First-principles data

formula & symmetry & theory & permittivity at 633 nm (ε1) & permittivity at 633 nm (ε2) \\
\hline
Co$_4$AgGa$_5$ & P4/mmm, tetragonal & DFT (r2SCAN) & -0.59 & 17 \\